r2SCAN+rVV10 predicts that C₉H₉Br₂CuN₂ [C2/m, no. 12] has an electron mass 18° off the [101̄] direction of 3.0 m0, an electron effective mass me* along the b direction of 4.5 m0 and a me* along [101] of 14 m0. r2SCAN gives the rubidium potassium silver fluoride Rb₄KAg₃F₁₂ [I4/mmm, no. 139] an in-plane (ab) electron effective mass of 1.3 m0 and an electron effective mass along c of 1.2 m0. r2SCAN+U predicts that the calcium manganese fluoride Ca₂MnF₆ [P4₂/mnm, no. 136] has an in-plane (ab) electron effective mass of 0.59 m0 and an electron effective mass along c of 0.58 m0. r2SCAN gives the barium hafnium oxide Ba₂Hf₃O₈ [C2/m, no. 12] an electron effective mass me* along the b direction of 0.47 m0, a me* at 11° from a of 1.1 m0 and a me* (11° from c*) of 2.4 m0. r2SCAN+rVV10 predicts that C₆H₈AgIN₂ [P1̄, no. 2] has an electron effective mass along the a axis of 1.0 m0, an electron mass 5° off the c-axis of 4.3 m0 and an electron effective mass at 4° from the normal to the ac plane of 20 m0. r2SCAN gives Cs₂SiH₆ [P3̄m1, no. 164] an in-plane (ab) electron effective mass of 0.40 m0 and an electron effective mass along c of 0.46 m0. r2SCAN predicts that Sc4Hf3O12 [P1] has a me* at 18° from a of 2.7 m0, an electron effective mass at 17° from the normal to the ac plane of 4.4 m0 and an electron mass 5° off the c-axis of 16 m0. r2SCAN+U predicts that KMnGeF5 [C2/c] has an electron mass 3° off the c-axis of 0.77 m0, an electron effective mass me* along the b direction of 15 m0 and an electron effective mass m* along a direction tilted 3° from the reciprocal axis a* of 24 m0. r2SCAN+U+rVV10 gives ordered VI₀.₅Cl₂.₅ [P1, no. 1] an electron mass 6° off the c-axis of 45 m0. r2SCAN predicts that YAuOTe [Cmme, no. 67] has an electron effective mass along the a axis of 0.36 m0, an electron effective mass along c of 0.68 m0 and an electron effective mass me* along the b direction of 1.6 m0. r2SCAN+U predicts that the lanthanum cobalt oxide La₃CoO₆ [Cmc2₁, no. 36] has an electron effective mass me* along the b direction of 22 m0, an electron effective mass along the a axis of 22 m0 and an electron effective mass along c of 27 m0. r2SCAN+rVV10 gives the rubidium magnesium cadmium bromide Rb₃MgCd₂Br₉ [P3̄m1, no. 164] an in-plane (ab) electron effective mass of 0.24 m0 and an electron effective mass along c of 0.25 m0. r2SCAN+rVV10 gives Cs2CaAg2(SCN)6·2H2O [P21/c] an electron effective mass me* along the b direction of 0.99 m0, a me* at 10° from a of 1.3 m0 and a me* (10° from c*) of 2.6 m0. r2SCAN+rVV10 gives Ba2GaTiS5 [Cmc21] an electron effective mass along the a axis of 0.63 m0, an electron effective mass along c of 1.4 m0 and an electron effective mass me* along the b direction of 3.3 m0. r2SCAN+U gives the sodium manganese oxide Na₂Mn₃O₇ [P1̄, no. 2] an electron mass 12° off the c-axis of 1.8 m0, an electron mass 21° off the [111] direction of 2.2 m0 and an electron mass 12° off the [11̄0] direction of 3.3 m0. r2SCAN+rVV10 predicts that ZrSeS [P3m1] has an in-plane (ab) electron effective mass of 0.51 m0 and an electron effective mass along c of 1.9 m0.